Computed values

## WSSe (P-6m2), biaxially strained by -1% in the (0001) plane
r2SCAN+D3(BJ) results
lattice constant a: 3.199 Å
lattice constant c: 12.79 Å
density: 8.638 g/cm³
mean distance to the nearest neighbour: 2.462 Å
shortest distance from W to its first shell of neighbours: 2.412 Å
longest distance from W to its first shell of neighbours: 2.512 Å